Computed values

Crystal	Symmetry	System	expt.	Method	Result
Hf4NiB	P4/mcc	-	-	DFT (r2SCAN)	crystal density 12.88 g/cm³; decomposition energy (negative if stable) 109 meV/atom; crystal binding energy relative to isolated atoms 6.37 eV atom⁻¹; DOS at EF 0.71 per eV per atom
monoclinic ZrC2O6	C2/c, #15	-	-	r²SCAN+rVV10	crystal density 2.75 g/cm³; crystal binding energy relative to isolated atoms 6.43 eV atom⁻¹
rhombohedral Zr2CO2	R-3m, #166	-	-	r²SCAN+rVV10	crystal density 5.18 g/cm³; decomposition energy (negative if stable) 246 meV/atom; crystal binding energy relative to isolated atoms 7.52 eV atom⁻¹
orthorhombic MnRhO5Se	Pna21, #33	-	-	r²SCAN+U+rVV10	crystal density 5.85 g/cm³; decomposition energy (negative if stable) 35 meV/atom
RbLi(NO3)2	I-42d	-	-	DFT (r2SCAN)	crystal density 2.40 g/cm³; decomposition energy (negative if stable) 27 meV/atom; crystal binding energy relative to isolated atoms 3.91 eV atom⁻¹
triclinic Sn2Al2O5	P-1, #2	-	-	r²SCAN+rVV10	crystal density 5.01 g/cm³; decomposition energy (negative if stable) 81 meV/atom; crystal binding energy relative to isolated atoms 5.63 eV atom⁻¹
orthorhombic TiTeF8	Pnma, #62	-	-	r²SCAN+rVV10	crystal density 3.73 g/cm³; decomposition energy (negative if stable) 14 meV/atom; crystal binding energy relative to isolated atoms 4.40 eV atom⁻¹
rhombohedral SrSi8	R-3m, #166	-	-	DFT (r2SCAN)	crystal density 2.66 g/cm³; crystal binding energy relative to isolated atoms 4.45 eV atom⁻¹; DOS at EF 0.053 per eV per atom
Ti3W5Co2	P4/mmm	-	-	DFT (r2SCAN)	crystal density 13.06 g/cm³; decomposition energy (negative if stable) 51 meV/atom; crystal binding energy relative to isolated atoms 6.49 eV atom⁻¹; DOS at EF 0.48 per eV per atom
cubic Ni3Co5	Pn-3m, #224	-	-	DFT (r2SCAN)	crystal density 9.00 g/cm³; decomposition energy (negative if stable) 59 meV/atom; crystal binding energy relative to isolated atoms 4.66 eV atom⁻¹; DOS at EF 0.97 per eV per atom
rhombohedral CoMn3Si4	R3, #146	-	-	DFT (r2SCAN)	crystal density 6.07 g/cm³; decomposition energy (negative if stable) 44 meV/atom; crystal binding energy relative to isolated atoms 4.47 eV atom⁻¹; DOS at EF 0.37 per eV per atom
hexagonal Cr3GeTe3	P63/m, #176	-	-	DFT (r2SCAN)	crystal density 5.82 g/cm³; decomposition energy (negative if stable) 86 meV/atom; crystal binding energy relative to isolated atoms 3.28 eV atom⁻¹; DOS at EF 0.26 per eV per atom
triclinic CuOHBr	P-1, #2	-	-	r²SCAN+rVV10	crystal density 4.67 g/cm³; decomposition energy (negative if stable) 25 meV/atom; crystal binding energy relative to isolated atoms 3.44 eV atom⁻¹
orthorhombic NiGeWO6	Pbcn, #60	-	-	r²SCAN+U	crystal density 7.55 g/cm³; decomposition energy (negative if stable) 55 meV/atom
trigonal MnHoPS	P3m1, #156	-	-	r²SCAN+rVV10	crystal density 5.44 g/cm³; decomposition energy (negative if stable) 81 meV/atom; DOS at EF 0.03 per eV per atom
antiperovskite CuMn3N	Pm-3m, #221	-	-	DFT (r2SCAN)	crystal density 6.60 g/cm³; decomposition energy (negative if stable) 24 meV/atom; crystal binding energy relative to isolated atoms 4.00 eV atom⁻¹; DOS at EF 0.29 per eV per atom
orthorhombic SnZnCaN2	Pbcn, #60	-	-	DFT (r2SCAN)	crystal density 5.71 g/cm³; decomposition energy (negative if stable) -55 meV/atom; crystal binding energy relative to isolated atoms 3.85 eV atom⁻¹
monoclinic GdBaO	P21/m, #11	-	-	DFT (r2SCAN)	crystal density 4.91 g/cm³; crystal binding energy relative to isolated atoms 4.99 eV atom⁻¹; DOS at EF 0.36 per eV per atom
NiAs-type MgTe	P63/mmc	-	MgTe (phase not stated): cohesive energy = 2.86 eV per atom (heats of formation); MgTe (wurtzite, P63mc): density = 3.85 g/cm³	r²SCAN+rVV10	crystal density 4.85 g/cm³; crystal binding energy relative to isolated atoms 3.17 eV atom⁻¹
monoclinic RuFeV2As2	P21/m, #11	ISPIN = 1	-	DFT (r2SCAN)	crystal density 8.48 g/cm³; crystal binding energy relative to isolated atoms 4.61 eV atom⁻¹; DOS at EF 0.538 per eV per atom
orthorhombic HgPb2F6	Cmce, #64	-	-	DFT (r2SCAN)	crystal density 8.69 g/cm³; decomposition energy (negative if stable) 13 meV/atom; crystal binding energy relative to isolated atoms 3.50 eV atom⁻¹
orthorhombic Cu2SrBaS3	Pnma, #62	-	-	DFT (r2SCAN)	crystal density 4.76 g/cm³; decomposition energy (negative if stable) 48 meV/atom; crystal binding energy relative to isolated atoms 4.39 eV atom⁻¹
orthorhombic ZrBaO2	Pma2, #28	-	-	DFT (r2SCAN)	crystal density 5.58 g/cm³; decomposition energy (negative if stable) 98 meV/atom; crystal binding energy relative to isolated atoms 6.25 eV atom⁻¹; DOS at EF 0.27 per eV per atom
orthorhombic La2Ba3Sb4	Pnma, #62	-	-	DFT (r2SCAN)	crystal density 5.21 g/cm³; decomposition energy (negative if stable) 114 meV/atom; crystal binding energy relative to isolated atoms 4.00 eV atom⁻¹